Ba7CdO16 (Cm), non-spin-polarized; PBE0; theoretical density: 5.62 g/cm^3